Computed values

At the PET-OMAD-S (machine-learned potential) level, Al2Ga3BP6 (Cm, monoclinic) shows an energy of formation of -0.39 eV/atom.